1. TiSi6C7 (R3m, No. 160): DFT (PBEsol) theoretical widest gap near the Fermi level 0.858 eV, theoretical gap between filled and empty levels 0.858 eV
2. Ge2Si (P3m1, No. 156), Si(i)^× center, supercell of 36 atoms: HSE06 hybrid DFT theoretical widest gap near the Fermi level 0.523 eV, theoretical gap between filled and empty levels 0.098 eV